First-principles data

N12 predicts that AgScLa2 (space group P4mm) has a ρ_0λ within the basal plane of 11.84 10⁻¹⁶ Ω m² and a ρ_0λ along c of 14.07 10⁻¹⁶ Ω m².

DFT (PBEsol) predicts that MoP (space group P-6m2) (+1.5% biaxial strain in the (0001) plane) has a ρ_0λ within the basal plane of 12.49 10⁻¹⁶ Ω m², a ρ_0λ along c of 9.098 10⁻¹⁶ Ω m², a total energy per atom referenced to zero strain of 7.712 meV per atom and a mean in-plane stress σ_∥ (positive = tensile) of 5.643 GPa.

DFT (PBEsol) predicts that Nb2W2Ta (space group I4/mmm) has a ρ_0λ within the basal plane of 5.907 10⁻¹⁶ Ω m², a ρ_0λ along c of 8.098 10⁻¹⁶ Ω m², an isotropic Poisson ratio (VRH) of 0.372, an aggregate compressional wave velocity V_P of 4.722 km/s, a polycrystalline transverse sound velocity of 2.134 km/s and a Debye temperature (elastic) of 280.5 K.

DFT (PBEsol) predicts that Cu2Sc3Mg (space group P4/mmm) has a ρ_0λ within the basal plane of 12.25 10⁻¹⁶ Ω m², a ρ_0λ along c of 18.20 10⁻¹⁶ Ω m², an isotropic Poisson ratio (VRH) of 0.260, an aggregate compressional wave velocity V_P of 5.447 km/s, a polycrystalline transverse sound velocity of 3.103 km/s and a Debye temperature (elastic) of 386.9 K.

DFT (PBEsol) gives Pd2CaSiAs (space group I4mm) a ρ_0λ within the basal plane of 17.80 10⁻¹⁶ Ω m², a ρ_0λ along c of 9.693 10⁻¹⁶ Ω m², an isotropic Poisson ratio (VRH) of 0.348, an aggregate compressional wave velocity V_P of 4.892 km/s, a polycrystalline transverse sound velocity of 2.360 km/s and a Debye temperature (elastic) of 303.6 K.

r2SCAN meta-GGA gives Pd2TiSc (space group P4/mmm) a ρ_0λ within the basal plane of 7.538 10⁻¹⁶ Ω m² and a ρ_0λ along c of 8.454 10⁻¹⁶ Ω m².

DFT (PBEsol) predicts that ScZr2 (space group I4/mmm) has a ρ_0λ within the basal plane of 8.561 10⁻¹⁶ Ω m², a ρ_0λ along c of 12.59 10⁻¹⁶ Ω m², an isotropic Poisson ratio (VRH) of 0.344, an aggregate compressional wave velocity V_P of 4.560 km/s, a polycrystalline transverse sound velocity of 2.226 km/s and a Debye temperature (elastic) of 263.8 K.

r2SCAN meta-GGA predicts that MgGe2 (space group R-3m) has a ρ_0λ within the basal plane of 27.58 10⁻¹⁶ Ω m² and a ρ_0λ along c of 14.47 10⁻¹⁶ Ω m².

DFT (PBEsol) predicts that AlMgSr (space group P4/nmm) has a ρ_0λ within the basal plane of 13.96 10⁻¹⁶ Ω m², a ρ_0λ along c of 55.24 10⁻¹⁶ Ω m², an isotropic Poisson ratio (VRH) of 0.263, an aggregate compressional wave velocity V_P of 4.658 km/s, a polycrystalline transverse sound velocity of 2.644 km/s and a Debye temperature (elastic) of 285.9 K.

r2SCAN meta-GGA predicts that Ti2MoPd (space group P4/mmm) has a ρ_0λ within the basal plane of 10.46 10⁻¹⁶ Ω m² and a ρ_0λ along c of 18.46 10⁻¹⁶ Ω m².

DFT (PBEsol) predicts that Ni2CoMgC (space group P4/mmm) has a ρ_0λ within the basal plane of 16.52 10⁻¹⁶ Ω m², a ρ_0λ along c of 8.887 10⁻¹⁶ Ω m², an isotropic Poisson ratio (VRH) of 0.303, an aggregate compressional wave velocity V_P of 6.972 km/s, a polycrystalline transverse sound velocity of 3.706 km/s and a Debye temperature (elastic) of 561.5 K.

DFT (PBEsol) gives Sn2Zr3Sc (space group P-4m2) a ρ_0λ within the basal plane of 12.55 10⁻¹⁶ Ω m², a ρ_0λ along c of 35.31 10⁻¹⁶ Ω m², an isotropic Poisson ratio (VRH) of 0.331, an aggregate compressional wave velocity V_P of 4.706 km/s, a polycrystalline transverse sound velocity of 2.366 km/s and a Debye temperature (elastic) of 280.7 K.

DFT (PBEsol) gives InTi2Hf (space group P4/mmm) a ρ_0λ within the basal plane of 14.52 10⁻¹⁶ Ω m², a ρ_0λ along c of 12.37 10⁻¹⁶ Ω m², an isotropic Poisson ratio (VRH) of 0.268, an aggregate compressional wave velocity V_P of 4.777 km/s, a polycrystalline transverse sound velocity of 2.690 km/s and a Debye temperature (elastic) of 336.6 K.

DFT (PBEsol) predicts that InGe2Te3 (space group P-3m1) has a ρ_0λ within the basal plane of 21.69 10⁻¹⁶ Ω m², a ρ_0λ along c of 17.88 10⁻¹⁶ Ω m², an isotropic Poisson ratio (VRH) of 0.287, an aggregate compressional wave velocity V_P of 3.659 km/s, a polycrystalline transverse sound velocity of 2.000 km/s and a Debye temperature (elastic) of 222.0 K.

DFT (PBEsol) gives CuCoY2C (space group P4/mmm) (on the lattice of Y2CoPdC) a ρ_0λ within the basal plane of 19.86 10⁻¹⁶ Ω m² and a ρ_0λ along c of 10.69 10⁻¹⁶ Ω m².

DFT (PBEsol) predicts that Ag2LaSrP2 (space group P-3m1) has a ρ_0λ within the basal plane of 24.05 10⁻¹⁶ Ω m², a ρ_0λ along c of 66.58 10⁻¹⁶ Ω m², an isotropic Poisson ratio (VRH) of 0.268, an aggregate compressional wave velocity V_P of 4.576 km/s, a polycrystalline transverse sound velocity of 2.575 km/s and a Debye temperature (elastic) of 303.8 K.